First-principles data

O vacancy near the interface of SiO2 on Si3N4, z = 0.2 Å into a-SiO2 (z = 0 at interface 2), bonding neighbors: 2 Si; TASK (remark: one site in one model; shallow levels aren't counted); equilibrium charge state over the entire bandgap of amorphous Si3N4: 0.00 e